DFT results

compound	space group	functional	result
HfSSe	P-3m1	rev-vdW-DF2	isotropic shear modulus μ (Hill approximation) 25.78 GPa; E_Hill 62.50 GPa; C11 127.8 GPa; C12 23.89 GPa; C13 8.97 GPa
HfZrNi2Al2	P-62m	DFT (PBEsol)	E_form -0.7 eV/atom